Calculated properties

Zr2TaC3 (space group I4/mmm); r2SCAN (remark: metallic, and in good metals electrons carry most of the heat); κ_el at room temperature from the Wiedemann–Franz relation 38 W m-1 K-1; bulk-to-shear modulus ratio 1.30; longitudinal speed of sound 7.70 km s⁻¹; sound velocity v_T (shear mode) 4.74 km s⁻¹; mean sound velocity v_m 5.23 km s⁻¹; Debye temperature (Θ_D) 674 K; minimum lattice thermal conductivity 1.8 W m-1 K-1
C13H23BN2 (space group P2_1, No. 4); HSE06; calculated direct band gap 5.24 eV; calculated band gap including spin-orbit coupling 5.22 eV
CaIn3 (space group I4/mmm); r2SCAN; calcium 3d density of states at the Fermi energy per eV per calcium atom 0.47; indium 5s density of states at the Fermi energy per eV per indium atom 0.090; indium 5p density of states at the Fermi energy per eV per indium atom 0.38
Sc2InB2 (space group Cmmm, No. 65); r2SCAN; (ρλ)_max (worst transport axis) 21.4 ×10⁻¹⁶ Ω m²
GdAl (space group Pbcm, No. 57); r2SCAN; calculated energy gap 0.00 eV
Sr2Ag3Zn2 (space group C2/m, No. 12); r2SCAN; V_zz(Sr) 3.51 ×10²¹ V/m²; electric field gradient asymmetry η at the strontium nucleus 0.81; magnitude of the Sr quadrupole coupling constant 25.9 MHz; highest-frequency Sr NQR line 4.08 MHz; V_zz(Zn) 5.09 ×10²¹ V/m²; electric field gradient asymmetry η at the zinc nucleus 0.03
Np2CmO6 (space group C2); r²SCAN+U; Np 6d orbital occupancy per atom 1.4; neptunium 6d band centre (filled states only, valence band top at zero) -4.52 eV; Np 5f orbital occupancy per atom 3.6; neptunium 5f band centre (filled states only, valence band top at zero) -1.62 eV; per-atom curium 6d orbital population (occupied states) 1.1; mean energy of filled Cm 6d states referenced to the top of the valence band -3.92 eV
PdSBrCl (space group P-1, No. 2); r²SCAN+rVV10 shifted to the HSE06 gap; static index of refraction (electronic only) 2.54; high-frequency relative permittivity 6.43; refractive index at 589 nm 2.85; optical birefringence (λ → ∞) 0.524; optical birefringence at 589 nm 0.662; direct optical absorption onset E_onset at 1 μm⁻¹ 2.49 eV